SnPbCl4 in P2_1/c, monoclinic by r2SCAN+rVV10 → electron effective mass 0.85 electron masses
ScMnCa2O6 in P2_1/c, monoclinic by r2SCAN+U → states at the Fermi level 0.76 per eV per atom